Simulation summary

PBEsol on HSE06 geometries run on MgO, Na(Mg)–N(O) pair, charge -1, spin 1/2, about C4v symmetry, nucleus: Mg with 5 O at 2.09 to 2.14 Å and 1 N at 2.12 Å, 2.12 Å from the atom with the most spin, mean of 4 alike (remark: the isotropic part lacks core polarization) finished: isotropic part of the ²⁵Mg hyperfine tensor = 3.49 MHz, axial component b of the ²⁵Mg hyperfine tensor (A∥ = A_iso + 2b) = -0.20 MHz